DFT results

| Formula | Symmetry | Case | Method | Remark | Result |
|---|---|---|---|---|---|
| interstitial Sn in amorphous Al2O3 | - | total cell charge +2, mean over cells of the lowest-energy site | r2SCAN | a learned potential made the glass | Bader charge of Sn 1.43 e; net spin moment 0 μB |
| alpha-OSn | - | H-H pair (H(i)–H(i)), charge +2, atom: Sn with 3 O at 2.11 to 2.22 Å, 2.5 Å from the defect | r2SCAN | - | Bader charge of Sn (ground state) 1.26 e; change in the Bader charge of Sn (from the perfect crystal) -0.06 e |
| Sn adatom on freestanding h-BN (monolayer) with a four-atom pore, made by removing one N and its three neighbours, with each of the 6 rim atoms capped by a single H | - | at the site where it adsorbs | r²SCAN+rVV10 | - | Bader charge of Sn 0.00 e; Hirshfeld moment of Sn 1.68 μB; net spin moment 2 μB; shortest Sn-N distance 2.56 Å |
| interstitial Sn in amorphous TaC | - | optimized from starting points in the largest free-volume pockets, avg. over sites | r2SCAN | a learned potential made the glass | Bader charge of Sn (at the easiest hop's saddle) 0.31 e; Bader volume of Sn (at the easiest hop's saddle) 18.9 Å³; magnetic moment of Sn (at the easiest hop's saddle) 0.0 μB; distance from Sn to its nearest atom (at the easiest hop's saddle) 2.24 Å |
| α-cristobalite SiO2(101) with 4.9 single silanols per nm² | - | Sn atom (in C9H27N3Sn; bonded to 3 N and C, and to O of the surface) of reacted Sn(iPr)(NMe2)3 (turned into C9H27N3Sn (with H2 from the slab, on O)), coverage 0.61 per nm² | r²SCAN on r²SCAN+rVV10 geometries | other products may be lower | Bader charge of Sn (ground state) 2.02 e; Bader charge of Sn (with the core hole, counting its charge) 2.19 e; adsorbate's gain of Bader electrons with the core hole (which overstates the charge transfer) 0.14 |
| clean (110) surface of RuAl | - | Sn atom (in C6H18N3Sn; bonded to 3 N, and to Ru of the surface) of reacted Sn(NMe2)4 (split into C6H18N3Sn (on Al and Ru) and C2H6N (on Al and Ru)), surface concentration Γ = 1.00 nm⁻² | r²SCAN on r²SCAN+rVV10 geometries | other products may be lower | Bader charge of Sn (ground state) 1.47 e; Bader charge of Sn (with the core hole, counting its charge) 1.54 e; adsorbate's gain of Bader electrons with the core hole (which overstates the charge transfer) 0.83 |
| Sn at an Ta site in a-TaN | - | sample mean, one value per site | r2SCAN | a learned potential made the glass | Bader charge of Sn 0.76 e; Bader volume of Sn 16.6 Å³; magnetic moment of Sn 0.0 μB; distance from Sn to its nearest atom 2.18 Å |
| tetragonal rutile O2Sn | - | Nb-vacancy pair (Nb(Sn)–V(Sn)), charge state -3 | r2SCAN | - | Bader charge of Sn (mean over 2 atoms 4.6 Å from the defect's centre) 2.56 e; Bader charge of Sn (one atom 4.9 Å from the defect's centre) 2.56 e |
| Ge | - | Sn-vacancy pair (Sn(Ge)–V(Ge)), at the measured lattice, charge -2, atom: Sn with 6 Ge at 2.84 to 2.85 Å, part of the defect | r2SCAN | - | Bader charge of Sn (ground state) 0.57 e |
| individual Sn atom on a free-standing 1H-MoTe2 monolayer in which O occupies one Te site of the upper Te plane | - | adsorbed from above | r²SCAN+rVV10 | - | Bader charge of Sn 0.76 e; Hirshfeld moment of Sn 0.34 μB; net spin moment 2 μB; shortest Sn-O distance 2.14 Å; shortest Sn-Mo distance 3.07 Å |
| monoclinic HfO2 | P21/c | Sn on Hf's site, charge -2, atom: Sn with 7 O at 2.14 to 2.60 Å, part of the defect | r2SCAN | - | Bader charge of Sn (ground state) 1.53 e |
| one Sn atom on a perfect, vacancy-free 1T-ZrS2 ML sheet (freestanding) | - | at the site where it adsorbs | r²SCAN+rVV10 | - | Bader charge of Sn 1.11 e; shortest Sn-S distance 2.60 Å; shortest Sn-Zr distance 3.42 Å |
| single Sn atom inserted into an amorphous SiN:H network with 20 at.% H | - | charge state q = 0, arithmetic mean over cells | r2SCAN | the glass is a bond-switching model; the guest binds to a flaw of the glass in some cells | Bader charge of Sn (at the start of migration) 1.10 e; net spin moment (at the start of migration) 0 μB; distance from Sn to its nearest atom (at the start of migration) 1.79 Å; strain energy of the glass (at the start of migration) 4.95 eV |
| isolated Sn atom dissolved in sp²-bonded a-BN | - | charge state q = +1, arithmetic mean over cells | r2SCAN | the glass is a bond-switching model; charge or spin leaves the guest in some cells | Bader charge of Sn (at the start of migration) 1.03 e; net spin moment (at the start of migration) 1 μB; distance from Sn to its nearest atom (at the start of migration) 2.13 Å; strain energy of the glass (at the start of migration) -1.33 eV |
| monoclinic GaInO4Zn | No. 10 | Sn-vacancy pair (Sn(Ga)–V(Zn)), Ga and Zn ordered in rows, charge -1, atom: Sn with 5 O at 1.96 to 2.05 Å, part of the defect | r2SCAN | - | Bader charge of Sn (ground state) 2.45 e |
| one Sn atom on suspended single-layer 1H-WS2 with a pair of neighbouring V_S in the upper face | - | adsorption site on approach from below | r²SCAN+rVV10 | - | Bader charge of Sn 0.71 e; Hirshfeld moment of Sn 0.63 μB; net spin moment 0 μB; shortest Sn-S distance 2.63 Å |